DFT results

We ran r²SCAN on tetragonal BeTe(110) (space group P4₂/mnm) and found that its surface energy is 0.35 J/m². When monoclinic Tm₅S₇(311) (space group C2/m) is calculated with r²SCAN+rVV10, the surface energy is 0.76 J/m². We ran r²SCAN on triclinic Cs₅CuNi₂Al₂O₁₀(110) (space group P1) (remark: may be polar) and found that its surface energy is 0.47 J/m². When tetragonal CsPd₂P₂(102) (space group I4/mmm) is calculated with r²SCAN, the surface energy is 0.47 J/m².